| Compound | Symmetry | System | Theory | Remark | Defect formation energy [eV] |
|---|---|---|---|---|---|
| In2GaP2Sb | P3m1 | neutral Sb-on-Ga antisite (next to 1 P and 3 Sb), 36-atom cell, from the pure elements | PBEsol | - | 2.10 |
| monoclinic ScSi2NbTe8 | Cm | Va_Si^{0} (next to 1 Sc and 3 Te), 36-atom supercell, referenced to the pure elements | PBEsol | - | 0.65 |
| dhcp Ag | - | Va_Ag^{0} (site 2 of 2), 36-atom supercell, referenced to the pure elements | MACE-MPA-0 (machine-learned potential) | - | 0.77 |
| rhombohedral GeBi2Te4 | R3m | Ge_Bi^{0} (site 2 of 2), 28-atom supercell, referenced to the pure elements | rVV10 | - | 0.35 |
| galena (PbS) | Fm-3m | neutral S vacancy, 54-atom cell, S-rich | revTPSS | doubtful: it includes the strain energy of another functional's geometry | 2.15 |
| trigonal In2AlP3 | P3m1 | P_Al^{0}, 24-atom supercell, referenced to the pure elements | SevenNet-l3i5 (machine-learned potential) | - | 2.23 |
| trigonal Ni2In3 | P-3m1 | Va_In^{0} (11-fold site), supercell size: 30 atoms, chemical potential limit: Ni-rich | PBEsol | doubtful | 1.33 |
| CuPt-ordered InGaAs2 | - | In_Ga^{0}, 28-atom supercell, referenced to the pure elements | LDA | doubtful: it includes the strain energy of another functional's geometry | -0.01 |
| hexagonal Sr2AgAuP2 | P-6m2 | P_Au^{0}, 24-atom supercell, referenced to the pure elements | SevenNet-0 (machine-learned potential) | - | 0.80 |
| trigonal InGaN2 | P3m1 | Va_N^{0} (next to 1 Ga and 3 In), 36-atom supercell, referenced to the pure elements | PET-OMat-S (machine-learned potential) | - | 0.98 |
| SnSi3CGe3 | Pmm2 | neutral Sn-on-Si antisite (next to 2 C), 32-atom cell, from the pure elements | r2SCAN | - | 0.02 |
| α-Na2MgPb | - | Pb_i^{0}, 32-atom supercell, referenced to the pure elements | LAK | doubtful: it includes the strain energy of another functional's geometry | 0.71 |
| trigonal Al2NP | P3m1 | Al_P^{0}, 36-atom supercell, referenced to the pure elements | PBEsol+D3(BJ) | doubtful: it includes the strain energy of another functional's geometry | 3.38 |
| Pt | - | B_i^{0}, 27-atom supercell, referenced to the pure elements | PBEsol | doubtful | 0.02 |
| GaSe | - | Se_Ga^{0} in a sheet, supercell size: 36 atoms, chemical potential limit: Ga-rich | MACE-MPA-0+D3(BJ) (machine-learned potential) | - | 3.69 |
| trigonal ZrTa5C6 | P-3m1 | Va_C^{0} (site 1 of 3), 48-atom supercell, referenced to the pure elements | r2SCAN | - | 0.86 |
| W2Se3Te | Cm | neutral W-on-Te antisite, 24-atom cell, from the pure elements | MACE-MPA-0 (machine-learned potential) | doubtful: it includes the strain energy of another functional's geometry | 3.99 |
| triclinic InGa2Al3N6 | P1 | Va_N^{0} (site 1 of 6), 24-atom supercell, referenced to the pure elements | PET-OMat-S (machine-learned potential) | - | 3.16 |
| tetragonal NbP | I4_1md | Nb_i^{0}, supercell size: 36 atoms, chemical potential limit: P-rich | PBE | doubtful: it includes the strain energy of another functional's geometry | 7.85 |
| monoclinic GeSi2N4 | Cc | Ge_Si^{0} (site 2 of 2), 28-atom supercell, referenced to the pure elements | PBE | doubtful: it includes the strain energy of another functional's geometry | 2.57 |
| tetragonal La2MnFeSi2 | P-4m2 | Va_Mn^{0}, 24-atom supercell, referenced to the pure elements | PBEsol | doubtful: it includes the strain energy of another functional's geometry | 1.05 |
| trigonal PbGe11 | P3m1 | Va_Ge^{0} (site 5 of 11), supercell size: 48 atoms, chemical potential limit: Ge-rich | PET-OMat-S (machine-learned potential) | - | 2.41 |
| monoclinic Hf3Zr2N5 | C2/m | Va_Zr^{0}, 30-atom supercell, referenced to the pure elements | PBEsol | doubtful | 3.08 |
| trigonal WMoP2Cl2 | P3m1 | Va_Cl^{0} (next to 3 W), +2.25% biaxial (0001) strain, 24-atom supercell, elemental reference states | PBE+D3(BJ) | - | 2.91 |
| RhCo | P-6m2 | neutral Co vacancy, under +2% of biaxial strain in the (0001) plane, 36-atom cell, Co-rich | PBEsol | - | 1.85 |
| trigonal WCrS2Se2 | P3m1 | Va_S^{0} (next to 3 W), 24-atom supercell, referenced to the pure elements | PBE+D3(BJ) | - | 3.41 |
| trigonal SnPt3S2Se6 | P3m1 | Va_S^{0} (next to 3 Sn), 36-atom supercell, referenced to the pure elements | r²SCAN+D3(BJ) | - | 1.82 |
| Na5Cl4Br | R-3m | neutral H interstitial, 30-atom cell, from the pure elements | r2SCAN | doubtful: it includes the strain energy of another functional's geometry | 2.49 |
| cubic Ba3CaH8 | Pm-3m | Ca_Ba^{0}, 48-atom supercell, referenced to the pure elements | SevenNet-0 (machine-learned potential) | - | 0.18 |
| Li5Cl4Br | I4/mmm | neutral Br-on-Cl antisite (site 2 of 2), 50-atom cell, from the pure elements | PBE | doubtful: it includes the strain energy of another functional's geometry | 0.59 |
| HfTiZr2O8 | I-42m | neutral Ti-on-Zr antisite, 48-atom cell, from the pure elements | MACE-MPA-0 (machine-learned potential) | - | 1.31 |
| wurtzite AlN | P63mc | neutral Al vacancy, 36-atom cell, Al-rich | PET-OMat-S (machine-learned potential) | - | 9.51 |